DFT results

HSE predicts that Si_i (within the layer) in free-standing single-layer MoSi2N4 (remark: such values missed their lab check) has a transition level above valence band (+2/+1) of -0.40 eV, a transition level below conduction band (+2/+1) of 2.68 eV and a transition level relative to the vacuum level (+2/+1) of -6.19 eV.